- m-HfO$_{2}$, ($\mathrm{N_{O}}$–$\mathrm{Nb_{Hf}}$) defect complex, charge -1, spin 1/2, on the O site with 4 Hf at a mean 2.20 Å, about C1 symmetry, nucleus: Hf with 6 O at 2.06 to 2.25 Å and 1 N at 2.12 Å, 3.34 Å from the atom with the most spin, mean of 2 alike: DFT-HSE06 (remark: hardly checked against measurements for such a metal; the isotropic part lacks core polarization) isotropic ¹⁷⁷Hf hyperfine coupling a 19.5 MHz, axial ¹⁷⁷Hf hyperfine coupling b (A∥ = a + 2b) -0.46 MHz